Computed values

When the W_{i} defect in alpha-aluminum(III) oxide (most stable geometry for each charge state) is calculated with DD-r²SCAN (remark: the same atoms are lower as another defect; a doubtful state; not checked against measurements), the relaxation volume (charge state +4, electron reservoir at the VBM) is 24.5 Å3, the relaxation volume ΔV_rel of the +4 charge state, Fermi energy at the conduction band edge is 56.7 Å3, the dΔE_f/dε for (001) in-plane biaxial strain (positive in tension), q = +4, ε_F = 0 at the VBM is -237 meV/% and the strain derivative of the defect formation energy under uniaxial tension along [100], charge state +4, Fermi level at the VBM is -83 meV/%.
We ran r²SCAN on a Ga atom (with a share of the trapped electrons; neighbours O at 1.93, 2.03, 2.03 and 2.07 Å; nearest metal Ga at 2.60 Å; 1.21 Å from the defect) at an O vacancy holding one H (charge -1; as H on metal; the missing O was bonded to 1 In, 1 Ga and 2 Zn; nearest metals Ga at 1.2 Å, Ga at 1.7 Å, Ga at 2.8 Å, Zn at 3.0 Å and In at 3.3 Å) in amorphous InGaZnO4 generated with a cooling rate of 3 K/ps (remark: not checked against measurements; a learned potential made the glass; it may ionize in a larger cell; metals trap two of the electrons, and in HSE06 such forms are almost never as stable as charge +1; without the cell's charged background, about 0.2 eV higher per unit of positive charge; with the core hole its sign may differ) and found that its ΔE_B(Ga 1s, initial state) with respect to the pristine-film Ga average is 0.08 eV and its ΔE_B(Ga 1s, initial state) with respect to the same site in the defect-free cell is 0.01 eV.
When the band of the rock of CH3 bonded to Si (mixed with the wag of SiH2 bonded to C and Ge; 2 modes per cell) at the reacting site after the step SiH3CH3(g) → SiH2CH3* + H* (at two bonded surface atoms (bare Ge and bare Ge)) on otherwise H-covered Ge(110) (1.4 nm² cell) is calculated with GGA-PBEsol (remark: not checked against measurements; the product may have lower forms), the infrared band strength per cell for out-of-plane polarisation is 86 km/mol.
When the Al_{Si}–N_{O} pair in low quartz (silicon(IV) oxide) (0 charge state, S = 1, near-C1 symmetry) is calculated with DD-PBE0 on HSE06 geometries, the integrated spin density summed over all Al sites is 0.00 electrons, the integrated spin density summed over all N sites is 1.85 electrons, the integrated spin density summed over all O sites is 0.14 electrons and the integrated spin density summed over all Si sites is 0.01 electrons.